DFT results

C14H13N4O6V (P-1) by r²SCAN+rVV10 → average QTAIM charge of V 2.23 e, average QTAIM charge of C 0.33 e, average QTAIM charge of O -0.87 e, average QTAIM charge of N -0.69 e, average QTAIM charge of H 0.09 e
BiRuSe (P21/c, #14) by r²SCAN → bulk modulus 118 GPa